Within DFT (PBEsol), the amorphous phase of Ti36Si24C40 (melted and then quenched) (remark: some light atoms bonded to each other; not fully relaxed; a learned potential made the glass) is found to have a typical distance from Si to the nearest Si of 2.43 Å, a typical distance from Si to the nearest Ti of 2.57 Å, a typical distance from Si to the nearest C of 1.91 Å, a typical distance from Ti to the nearest Ti of 2.86 Å, a typical distance from Ti to the nearest C of 2.08 Å and a typical distance from C to the nearest C of 1.46 Å. the amorphous phase of Mo36Si24N40 (melted and then quenched) was studied in DFT (PBEsol) (remark: a learned potential made the glass), where its typical distance from Si to the nearest Si equals 2.64 Å, its typical distance from Si to the nearest Mo equals 2.52 Å, its typical distance from Si to the nearest N equals 1.75 Å, its typical distance from Mo to the nearest Mo equals 2.68 Å, its typical distance from Mo to the nearest N equals 2.03 Å and its typical distance from N to the nearest N equals 2.64 Å.